r²SCAN+D3(BJ)+SOC gives triclinic C₈H₂₈F₆N₂O₄V₂ [#2] (external pressure of 1 GPa) a total magnetic moment per atom of 0.04 μB per atom.
rSCAN gives cubic CePt [#221] a total magnetic moment per atom of 0.50 μB per atom.